Calculated properties

| Compound | Case | Method | Remark | Isotropic ¹⁷O hyperfine coupling a [MHz] | Axial ¹⁷O hyperfine coupling b (A∥ = a + 2b) [MHz] | Net spin on the atom (in its Voronoi cell) [electrons] |
|---|---|---|---|---|---|---|
| monoclinic HfO₂ | defect pair of a substitutional Zr impurity at the Hf site and a substitutional N impurity at the O site, charge 0, spin 1/2, on the O site with 3 Hf at a mean 2.08 Å, about C1 symmetry, nucleus: O with 1 Zr at 2.04 Å and 2 Hf at 2.05 to 2.15 Å, 2.79 Å from the atom with the most spin | DD-PBE0 on HSE06 geometries | this charge is never the stable one | -11.2 | -5.58 | 0.033 |